First-principles data

Crystal  Space group  System  Theory  Remark  Formation energy from the elements [eV per atom]
SrCaO2  P-3m1  ordered, space group P-3m1, 12% unlike pairs  DFT-PBEsol  -  -2.80
Au3BiSe4  I-42m  -  DFT (r2SCAN)  -  0.01
FeGaZn  Pmmm  -  rMS-RPBEl  doubtful: it includes the strain energy of another functional's geometry  -0.05
Sc3Nb3Rh4In6  Amm2  -  DFT (r2SCAN)  -  -0.52